Calculated properties

At the r²SCAN+SOC level, the neutral aluminum vacancy (V<sub>Al</sub>) (8-fold site) in Ru<sub>3</sub>CoAl<sub>4</sub> (P4/mmm) (32-atom supercell) shows a N(E) within ~0.4 eV of E<sub>F</sub> of 0.754 states/eV per atom. According to PBEsol, ScNbP (Pnma) has a N(E) within ~0.4 eV of E<sub>F</sub> of 0.498 states/eV per atom.